DD-PBE0 gives a single water molecule incorporated molecularly or as two hydroxyl groups in amorphous indium gallium zinc oxide (In:Ga:Zn = 2:3:1) (at a site beside a void where it rests at charge 0 as two hydroxyls, with O bonded to In at 2.09 Å, In at 2.21 Å, and O bonded to Zn at 1.94 Å, In at 2.14 Å) (remark: a learned potential made the glass; not checked against measurements, and a related check on crystals missed; one site in one model) a dissociation energy ΔE_diss (intact molecule → two hydroxyls) of -0.57 eV.
r²SCAN gives a single water molecule incorporated molecularly or as two hydroxyl groups in amorphous indium gallium zinc oxide (In:Ga:Zn = 2:1:2) (at a site beside a void where it rests at charge 0 as two hydroxyls, with O bonded to In at 2.11 Å, In at 2.22 Å, and O bonded to Ga at 1.85 Å, In at 2.16 Å) (remark: a learned potential made the glass; not checked against measurements, and a related check on crystals missed; one site in one model) a dissociation energy ΔE_diss (intact molecule → two hydroxyls) of -0.28 eV.